First-principles data

We ran DFT-PBEsol on TaMo8 (110) (I4/mmm) (6.7 Å film) and found that its work function is 4.78 eV.
When L12 TaRh3 (111) (Pm-3m) (17.8 Å film) is calculated with DFT (LDA), the work function is 5.27 eV.
We ran HSE12 on a (10-10)-cut slab of VMoSi (about 12 Å thick (on the ordered crystal's own axes), with Hf for the outermost V) and found that its work function is 4.61 eV.
We ran DFT-r2SCAN on a sheet of Nb3Se2 (I4/mmm) (2 layers) and found that its work function is 4.00 eV.
When La3As2S (100) (Immm) (8.5 Å film) is calculated with DFT-HSE06, the work function is 2.76 eV.
When CoNi2Ga3 (110) (P4/mmm) (8.0 Å film) is calculated with r2SCAN+rVV10, the work function is 4.91 eV.
We ran DFT-PBEsol on Ca3Zn (100) (Pnma) (7.9 Å film) and found that its work function is 2.55 eV.
When V4Rh (010) (C2/m) (4.1 Å film) is calculated with DFT-r2SCAN, the work function is 4.51 eV.
When HfFeGe (100) (P4/nmm) (9.6 Å film) is calculated with vdW-DF-cx, the work function is 4.38 eV.
When ZrCoGe (001) (Pnma) (3.6 Å film) is calculated with DFT (LDA), the work function is 3.81 eV.
We ran DFT-PBEsol on Cd replacing In (Cd_In) in a sheet of In2Si2P3Br3 (16.7% Cd) (remark: doubtful) and found that its work function is 5.79 eV.
When Y3GeTe2 (010) (C2/m) (19.0 Å film) is calculated with DFT-r2SCAN, the work function is 3.36 eV.
When Ba3In2Ge2 (100) (Immm) (11.2 Å film) is calculated with WC, the work function is 2.60 eV.
When RhZnSn (110) (F-43m) (4.3 Å film) is calculated with DFT-r2SCAN, the work function is 4.54 eV.
We ran DFT-r2SCAN on InSnSb (11-20) (P3m1) (6.4 Å film) and found that its work function is 3.98 eV.
When a (001)-cut slab of ScZnIn2 (about 7 Å thick ({0001} on the underlying hexagonal axes), with Hg for the outermost In) is calculated with DFT-r2SCAN (remark: doubtful), the work function is 3.97 eV.